Computed values

compound  case  method  remark  average Fe-N bond distance [Å]  mean Fe–Fe distance across the bridging ligands [Å]  shortest intermolecular C···H distance [Å]  closest approach of hydrogen atoms in different molecules [Å]  closest approach of carbon atoms in different molecules [Å]
solid Fe2(C9H20N3)2(hmds)2 (C9H20N3 has SMILES CCN(CC)C(=[N-])N(CC)CC)  P-1 phase, molecular solid, 2 formula units in each primitive cell  rev-vdW-DF2  the crystal's bond lengths may be wrong, to judge by measurements  1.908  2.435  2.70  2.16  3.61